At the HISS level, a missing oxygen atom neighboring an aluminum-for-hafnium substitution in monoclinic HfO2 in P21/c, #14 (O site in a shell of 3 Hf, mean radius 2.08 Å, charge states +1 and 0 with net moments of 0 μB and 1 μB respectively) (remark: the host also self-traps holes; such values missed their lab check) shows a vertical emission energy if radiative (hole capture at charge 0) of 3.64 eV and a vertical photoionization energy (hole release from charge +1) of 6.13 eV.